Computed values

When a Cl atom (bonded to Si, and to Hf of the surface) of intact adsorbed Si2Cl6 on bare monoclinic HfO2(001) (coverage 0.95 per nm²) is calculated with r2SCAN ΔSCF on r2SCAN+rVV10 geometries (remark: not checked against measurements; the surface is metastable, as it has a lower form; at best metastable, as a reacted form is lower), the chemical shift ΔE$_b$ of the chlorine 2p3/2 binding energy relative to chlorine bonded to silicon in Si$_2$Cl$_6$ vapour is -1.23 eV, the Cl 2p3/2 binding-energy shift excluding final-state relaxation, relative to Cl bound to Si in gaseous Si$_2$Cl$_6$ is 0.23 eV and the final-state relaxation contribution to the Cl 2p3/2 chemical shift from chlorine bonded to silicon in the free Si$_2$Cl$_6$ molecule is -1.46 eV.